DFT results

| formula | space group | theory | remark | mixing energy relative to LuVO4 and LaVO4 in the I41/amd structure [meV atom⁻¹] |
|---|---|---|---|---|
| LaLuV2O8 | I-4m2 | HSE06 hybrid DFT | doubtful: it includes the strain energy of another functional's geometry | 25.49 |